Computed values

At the the study of a defect (r2SCAN, against HSE06's band edges) level, interstitial H in K2Cu2HfTe4 (space group C222) shows a formation energy of interstitial H⁺ at the valence-band top of 1.30 eV and a defect's formation energy in mid-gap, under the growth that favours it of 1.64 eV.